First-principles data

r2SCAN meta-GGA predicts that NaAgCl₂ (space group No. 59) (remark: doubtful: it includes the strain energy of another functional's geometry) has an energy of formation of -1.36 eV/atom.

PET-MAD-S 1.6 (machine-learned potential) gives BaCd2CTe (space group P3m1) an elastic constant C44 of 30.84 GPa, a Poisson's ratio (Hill average) of 0.279, a longitudinal speed of sound in a polycrystal of 3.647 km/s, a transverse speed of sound in a polycrystal of 2.018 km/s and an elastic Debye temperature of 226.1 K.

r2SCAN meta-GGA gives the (001) Ca₂VN₃ surface (space group No. 15) (slab thickness = 17.2 Å) an electron affinity of 2.74 eV.

GGA-PBEsol gives Co incorporated on the Ru sublattice in RuIrSi₄ (space group No. 123) (on 1 of 4 sublattice sites) a density of states within about 0.4 eV of the Fermi level of 0.471 states/eV per atom.

DFT-LDA predicts that a sheet of MoVS4 (space group Pmma) (1 layer) has a work function of 6.08 eV.

r2SCAN+rVV10 gives Ca₂FeO₃Cl (space group No. 129) (remark: doubtful) a density of states within about 0.4 eV of the Fermi level of 0.130 states/eV per atom and a spin polarisation near the Fermi level of -49.04 %.

GGA-PBEsol gives the (110) cubic InN surface (slab thickness = 14.1 Å) an ionization energy of 5.25 eV.

r2SCAN meta-GGA predicts that the (110) Ti₄CN₃ surface (space group No. 123) (slab thickness = 4.2 Å) has a work function of 2.74 eV.